First-principles data

* Y2PdGe in P2_1/m: MACE-MPA-0 (machine-learned potential) Voigt–Reuss–Hill shear modulus 30.70 GPa, Hill-averaged Young's modulus 81.05 GPa, VRH Poisson's ratio 0.320, polycrystalline longitudinal sound velocity 4.247 km/s, transverse acoustic velocity vT in polycrystalline form 2.184 km/s, Debye temperature ΘD from the average sound velocity 256.0 K
* NiAs-type MgTe in P63/mmc, +1% uniaxial strain along [1-100], other dimensions held: LDA effective mass of electrons 0.26 m_e
* BaCu2Ga5 in Immm: PBEsol mean atomic volume 18.3 A^3/atom
* MnFe2Al4 in R-3m, at 5 GPa: PBEsol (remark: doubtful) dilatation ΔV/V -3.391 %
* Ti4PdCu in P4/mmm: BLYP mean atomic volume 16.5 A^3/atom
* YPd2Bi in Pm-3m: PBEsol energy per atom referenced to the Fm-3m atomic arrangement 103.3 meV per atom
* CsTmS2 in R-3m, (0001)-plane biaxial strain: +2%: r²SCAN theoretical electronic band gap 0.19 eV
* U2Fe3Si in P6_3/mmc: LDA mean atomic volume 13.3 A^3/atom
* Zr6MoCu in Pmmm: r2SCAN+SOC DOS near EF (about ±0.2 eV) 1.029 states/eV per atom
* Sn2GeMgSe4 in Pm: r²SCAN (remark: doubtful: it includes the strain energy of another functional's geometry) formation energy -0.58 eV/atom
* L12 TiPd3, (111)-plane biaxial strain: -2.4%: HSE06 lowest Γ-point phonon frequency excluding acoustic modes (imaginary reported as negative) 122.9 cm^-1
* Ta2W2Cu in I4/mmm: LDA formation energy 0.07 eV/atom
* V3Mo5 in P4/mmm: MGGAC DOS near EF (about ±0.2 eV) 0.558 states/eV per atom
* CsTiSe2 in C2/c, -2% biaxial strain in the (100) plane: HSE06 effective mass of electrons 1.73 m_e
* Ni6In2Sn4BiSb in P1: HSE06 theoretical electronic band gap 0.00 eV
* NaLiBeGeSe4 in I-4, +1% uniaxial deformation along [001]: HSE06 effective mass of electrons 0.67 m_e